First-principles data

- (101) face of alpha-cristobalite SiO2 carrying 4.9 hydroxyls per square nanometre as single silanols, Br atom (in Br2HHfS; bonded to Hf; one of 2 alike) of the adsorbed product of the step O-HfBr3* + H2S → O-HfBr2(SH)* + HBr (earlier: HfBr4 binds at O-H and loses Br as HBr), coverage 0.61 per nm²: HSE06 ΔSCF on r2SCAN+rVV10 geometries (remark: not checked against measurements; the product may have lower forms) core-level Br 3d5/2 binding-energy shift (relative to Br bonded to Hf in gaseous HfBr4) -1.35 eV